1T-MnTe<sub>2</sub> (P-3m1) was studied in rev-vdW-DF2, where its lowest Γ-point phonon frequency excluding acoustic modes (imaginary reported as negative) equals 98.11 cm^-1.

Within EAM (force field), Co2NiCu (P21/m) is found to have a lowest Γ-point phonon frequency excluding acoustic modes (imaginary reported as negative) of 92.35 cm^-1.

Within GGA-PBEsol, SiSn (P-3m1) is found to have a lowest Γ-point phonon frequency excluding acoustic modes (imaginary reported as negative) of 43.85 cm^-1.

La<sub>2</sub>NiO<sub>6</sub>V (R-3) was studied in PET-OMat-S (machine-learned potential) (remark: not the ground state), where its lowest Γ-point phonon frequency excluding acoustic modes (imaginary reported as negative) equals 45.86 cm^-1.

Within GGA-PBEsol, a 2D sheet of Br<sub>3</sub>Pu is found to have a lowest Γ-point phonon frequency excluding acoustic modes (imaginary reported as negative) of 39.84 cm^-1.

Within GGA-PBEsol, O<sub>3</sub>SiZn (R-3c) is found to have a lowest Γ-point phonon frequency excluding acoustic modes (imaginary reported as negative) of -65.68 cm^-1.

Within GGA-PBEsol, Au<sub>3</sub>V (Pm-3m) is found to have a lowest Γ-point phonon frequency excluding acoustic modes (imaginary reported as negative) of 81.71 cm^-1.

Within r2SCAN meta-GGA, Fe2CoPdNi4 (P4/mmm) is found to have a lowest Γ-point phonon frequency excluding acoustic modes (imaginary reported as negative) of 139.7 cm^-1.

Within EAM (force field), AgCo<sub>8</sub>NiPt<sub>2</sub> (P2/m) is found to have a lowest Γ-point phonon frequency excluding acoustic modes (imaginary reported as negative) of 62.80 cm^-1.

Within MACE-MPA-0 (machine-learned potential), GeO<sub>6</sub>PbTe (P312) is found to have a lowest Γ-point phonon frequency excluding acoustic modes (imaginary reported as negative) of 72.49 cm^-1.

Cu<sub>3</sub>Ga<sub>2</sub>Sb (P4/mmm) was studied in PET-OMAD-S (machine-learned potential) (remark: doubtful: it relaxed to a cell whose proportions differ from the given one's by over 8%), where its lowest Γ-point phonon frequency excluding acoustic modes (imaginary reported as negative) equals -47.20 cm^-1.

AlInNa<sub>2</sub>Se<sub>4</sub> (I-4) was studied in PET-OMAD-S+D3(BJ) (machine-learned potential) (remark: doubtful: it relaxed to a cell whose proportions differ from the given one's by over 8%), where its lowest Γ-point phonon frequency excluding acoustic modes (imaginary reported as negative) equals 67.40 cm^-1.